Simulation summary

harmonic transition-state theory on optB88-vdW//rev-vdW-DF2 gives the loss of one O atom from adsorbed POF3 to the Rh(111) surface, leaving PF3* and O* (remark: the same calculation in rev-vdW-DF2 missed its lab check on barriers) a log10(k_f/s⁻¹) at 200 °C of 12.0, a log10(k_f/s⁻¹) at 300 °C of 12.2, a log10(k_f/s⁻¹) at 400 °C of 12.3, a log10 k_b (s⁻¹ per site, unit coverages) at 300 °C of 5.1 and a log10 of the probability of reaction per surface impingement from the gas at 300 °C of -0.5.

DD-r²SCAN gives La_Hf in zircon-type HfSiO4 (charge-state-specific ground-state geometry) (remark: not checked against measurements) an ε(-1/0) − E_v of 1.17 eV, a pressure coefficient of the energy separation from the VBM up to the (0/-1) level of -3 meV/GPa and a pressure coefficient of E_C − ε(0/-1) of 28 meV/GPa.

r²SCAN-D4//PBE0-D3(BJ) predicts that the gas-phase reaction BCl3 + H2S → BCl2(SH) + HCl (remark: not checked against measurements; the barrier from the reactants' complex may be much higher) has a one-step barrier height in enthalpy at 298 K with respect to the free reactants of 66.9 kJ/mol.

PW6B95-D3(BJ)//ωB97X-D3(BJ) gives a ligand-transfer intermediate in the gas-phase reaction MoO2F2 + AlCl3 → MoO2ClF + AlCl2F (singlet, both breaking and forming bonds present) (remark: not checked against measurements) an enthalpy change from the free reactants at 298 K of -103.9 kJ/mol.

B2GP-PLYP-D3(BJ)//ωB97X-D3(BJ) gives the gas-phase dissociative electron attachment e⁻ + Si(OMe)3(OiPr) → Si(OMe)2(OiPr)⁻ + OCH3 (remark: not checked against measurements) a thermodynamic threshold (T = 0 K) of 3.98 eV.

transition-state theory on HSE06//r²SCAN+rVV10 gives a single Mo adatom on monolayer h-BN (remark: the same calculation in r2SCAN+rVV10 missed its lab check on barriers; the prefactor is assumed, and may be tenfold off; only a scale, as the barrier is under 3 kT) a Γ_hop per path in the easiest direction at 25 °C of 5.7e+12 s⁻¹, a Γ_hop per path in the easiest direction at 100 °C of 7.3e+12 s⁻¹, a Γ_hop per path in the easiest direction at 250 °C of 1e+13 s⁻¹ and a Γ_hop per path in the easiest direction at 400 °C of 1.4e+13 s⁻¹.

GGA-PBEsol predicts that SrTiO3 crystallized in a perovskite lattice ((110) epitaxy on SrRuO3, misfit fully accommodated elastically, film symmetry Cc) (remark: not checked against measurements) has a strain energy relative to the unstrained cell of 0.0 meV per formula unit, a mean of the two in-plane principal stresses (tension taken as positive) of 0.5 GPa and an ε_biaxial (positive in tension) of 0.19 %.

harmonic transition-state theory on rev-vdW-DF2 predicts that conversion of the ring species cyclo[CCCH2CH2CHCHCH2CH]* to cyclo[CCCH2CH2CCHCH2CH]* with release of H* onto Ru(0001) (remark: this method missed its lab check on barriers) has a log10(k_f/s⁻¹) at 200 °C of 11.0, a log10(k_f/s⁻¹) at 300 °C of 11.4, a log10(k_f/s⁻¹) at 400 °C of 11.7 and a log10 k_b (s⁻¹ per site, unit coverages) at 300 °C of 8.8.